[DFT-r2SCAN] Ca2GeB2O7 [P-42_1m], (201) face, top layer O, then O, O and B: surface energy = 0.72 J/m²
[DFT-r2SCAN] Ba3LaB24 [P4/mmm], (114) face, top layer 12 B, then Ba3La: work function = 3.80 eV